Simulation summary

PH3 adsorbed on hydroxylated MgO(111), with 13.1 bridging OH per nm², coverage 1.09 per nm², intact; r2SCAN+rVV10; min. nonbonded d(P···H), P in adsorbate, H in surface: 2.73 Å; largest change in P-H bond length on adsorption: 0.002 Å